[r2SCAN+SOC] Ga8RhSc2 (space group No. 65), point defect Hf_Sc, 1 in 6 (remark: doubtful: it includes the strain energy of another functional's geometry): substitution energy = 0.59 eV
[PBEsol] zinc-blende boron monophosphide, point defect Br_P, 1 in 27: substitution energy = 4.93 eV
[PET-MAD-S 1.6 (machine-learned potential)] LaPd9In2 (space group P4/mmm), Cd substituting for In, 1 in 4: substitution energy = 0.70 eV
[SCAN+rVV10] platinous sulfide (space group No. 84), point defect Mo_Pt (site 3 of 3), 1 in 16 (remark: doubtful: it includes the strain energy of another functional's geometry): substitution energy = 1.40 eV
[r²SCAN] rock-salt MnN (space group Fm-3m), Ag substituting for Mn, 1 in 16 (remark: not the ground state): substitution energy = 3.90 eV
[r2SCAN+rVV10] AgPdSc (space group No. 107), point defect Co_Pd, 1 in 9 (remark: doubtful: it includes the strain energy of another functional's geometry): substitution energy = 1.57 eV
[PBEsol] InAu5 (space group No. 123), point defect Pb_In, 1 in 4: substitution energy = 0.69 eV
[PBEsol] SrCu2O2 (space group I41/amd), Rh substituting for Cu, 1 in 12 (remark: doubtful: it relaxed to a cell whose proportions differ from the given one's by over 8%): substitution energy = 1.65 eV